{"compound": "Co(Me-amd)2 adsorbed on Si-terminated CoSi2(111) precovered with 16.1 Si per nm²", "system": "1.49 nm² cell, Me-amd: N,N'-dimethylacetamidinate", "method": "rev-vdW-DF2", "Bader net charge Q_ads [e]": -1.38, "Δφ on adsorption [eV]": -1.63, "highest harmonic vibrational frequency of the adsorbate [1/cm]": 3070}
{"compound": "Ru(C6H6)(chd) adsorbed on Al-terminated RuAl(100) precovered with 1.9 CH3CH(CH2)CH3 per nm²", "system": "1.61 nm² cell, chd: 1,3-cyclohexadiene", "method": "rev-vdW-DF2", "Bader net charge Q_ads [e]": -1.48, "Δφ on adsorption [eV]": -0.07, "highest harmonic vibrational frequency of the adsorbate [1/cm]": 3066}
{"compound": "RhCl₂ on the Al/Rh-terminated (110) surface of RhAl at an initial Al(CH₃) coverage of 6.9 nm⁻²", "system": "A = 1.01 nm²", "method": "rev-vdW-DF2", "remark": "an adsorbed state may be short-lived; only a state on top of the layer, and a chemisorbed one may have been missed", "Bader net charge Q_ads [e]": -0.41, "Δφ on adsorption [eV]": 2.02, "highest harmonic vibrational frequency of the adsorbate [1/cm]": 350}
{"compound": "Sc(MeCp)3 adsorbed on Al/Sc-terminated Al3Sc(111) precovered with 2.0 (MeCp) per nm²", "system": "supercell area of 2.03 nm²", "method": "rev-vdW-DF2", "remark": "the surface itself rearranges", "Bader net charge Q_ads [e]": -0.17, "Δφ on adsorption [eV]": -0.69, "highest harmonic vibrational frequency of the adsorbate [1/cm]": 3199}
{"compound": "AlClI3 on Al-terminated NiAl(100)", "method": "rev-vdW-DF2", "remark": "an adsorbate has partly split; some starts fell apart, so it may be short-lived", "Bader net charge Q_ads [e]": -2.27, "Δφ on adsorption at 1.0 nm² per adsorbate [eV]": 0.14, "highest harmonic vibrational frequency of the adsorbate [1/cm]": 282}
{"compound": "atomic N adsorbed on GaN(10-10), with one NH2 on each top Ga and one H on each top N", "system": "coverage 1.01 per nm²", "method": "r2SCAN+rVV10", "remark": "at best metastable, as a reacted form is lower in r2SCAN+rVV10", "sum of the net atomic Bader charges over the adsorbate [e]": -0.55, "vacuum level shift ΔE_vac due to adsorption [eV]": 0.25, "modulus of the adsorbate's Hirshfeld-projected spin magnetic moment [μB]": 0.77}
{"compound": "CH2OH adsorbed on the (211) face of iridium with an existing adlayer of 1.6 EtCp/nm²", "system": "supercell area of 1.82 nm²", "method": "rev-vdW-DF2", "Bader net charge Q_ads [e]": -0.16, "Δφ on adsorption [eV]": -0.15, "highest harmonic vibrational frequency of the adsorbate [1/cm]": 3552}
{"compound": "CH3 on Ru(10-15) in the presence of 7.4 nm⁻² of preadsorbed CH3", "system": "supercell area of 1.35 nm²", "method": "rev-vdW-DF2", "Bader net charge Q_ads [e]": -0.29, "Δφ on adsorption [eV]": 0.02, "highest harmonic vibrational frequency of the adsorbate [1/cm]": 3001}
{"compound": "H2 adsorbed on bare Ni(111)", "system": "coverage 1.20 per nm², intact", "method": "r2SCAN+rVV10", "remark": "partly dissociated, with a bond stretched by over 18%; at best metastable, as a reacted form is lower in r2SCAN+rVV10", "sum of the net atomic Bader charges over the adsorbate [e]": -0.04, "ΔΦ [eV]": -0.27, "modulus of the adsorbate's Hirshfeld-projected spin magnetic moment [μB]": 0.00}
{"compound": "SiCH3 on MnP-type RhSi(011) (axes b < a < c), Si termination, precovered with 13.9 F per nm²", "system": "supercell area of 1.58 nm²", "method": "rev-vdW-DF2", "remark": "the surface itself rearranges; the layer rearranges into a lower form than its reference; an adsorbed state may be short-lived; the search may have missed a lower arrangement of the layer; may include a further rebuilding of the surface; the layer is metastable", "Bader net charge Q_ads [e]": 0.85, "Δφ on adsorption [eV]": -0.12, "highest harmonic vibrational frequency of the adsorbate [1/cm]": 3057}
{"compound": "SiCH3 adsorbed on Ni-terminated δ-Ni2Si(100) (axes b < a < c) precovered with 2.9 PF3 per nm²", "system": "1.05 nm² cell", "method": "rev-vdW-DF2", "Bader net charge Q_ads [e]": 0.43, "Δφ on adsorption [eV]": -0.21, "highest harmonic vibrational frequency of the adsorbate [1/cm]": 3049}
{"compound": "adsorption system of GeH4 on hydroxylated HfO2(001) (monoclinic phase), 7.6 bridging OH nm^-2", "system": "associative (non-dissociative) adsorption at 0.95 nm⁻²", "method": "r2SCAN+rVV10", "sum of the net atomic Bader charges over the adsorbate [e]": 0.02, "vacuum level shift ΔE_vac due to adsorption [eV]": -0.13}
{"compound": "SiH2Cl adsorbed on Si-terminated Mo3Si(110) precovered with 3.7 PF3 per nm²", "system": "1.35 nm² cell", "method": "rev-vdW-DF2", "Bader net charge Q_ads [e]": -0.20, "Δφ on adsorption [eV]": 0.05, "highest harmonic vibrational frequency of the adsorbate [1/cm]": 2107}
{"compound": "Ni(iPr-amd) adsorbed on Ni/Si-terminated NiSi(010) (axes b < a < c)", "system": "iPr-amd: N,N'-diisopropylacetamidinate", "method": "rev-vdW-DF2", "Bader net charge Q_ads [e]": -0.81, "Δφ on adsorption at 1.73 nm² per adsorbate [eV]": -1.06, "highest harmonic vibrational frequency of the adsorbate [1/cm]": 3131}
{"compound": "atomic hydrogen on Rh(111) at a preadsorbed hfac coverage of 1.3 nm⁻²", "system": "1.57 nm² cell, hfac: hexafluoroacetylacetonate", "method": "rev-vdW-DF2", "Bader net charge Q_ads [e]": -0.16, "Δφ on adsorption [eV]": -0.01, "highest harmonic vibrational frequency of the adsorbate [1/cm]": 1095}
{"compound": "SiH3* on TaSi2(10-12) (Si-terminated) with 7.9 Br per nm² pre-adsorbed", "system": "supercell area of 1.53 nm²", "method": "rev-vdW-DF2", "remark": "the surface itself rearranges; an adsorbed state may be short-lived; the layer has a lower arrangement that the search missed; may include a further rebuilding of the surface", "Bader net charge Q_ads [e]": 0.16, "Δφ on adsorption [eV]": -0.01, "highest harmonic vibrational frequency of the adsorbate [1/cm]": 2169}